Computed values

At the r2SCAN level, orthorhombic ordered BaRh2GeAs0.5P0.5 in Amm2 shows a density ρ of 7.321 g/cm³, an average nearest-neighbour interatomic distance of 2.566 Å, a unit-cell parameter a of 5.738 Å, a cell parameter along the b axis of 5.736 Å, a c of 12.92 Å and a mean nearest-neighbour (NN) distance of phosphorus for a coordination number of 4 of 2.309 Å.
According to HSE06, monoclinic ordered Ba0.5Sr1.5CdSb2 in Cm has a density ρ of 5.216 g/cm³, an average nearest-neighbour interatomic distance of 3.083 Å, a unit-cell parameter a of 17.80 Å, a cell parameter along the b axis of 4.795 Å, a c of 8.296 Å and a lattice angle β of the conventional cell of 90.45 deg.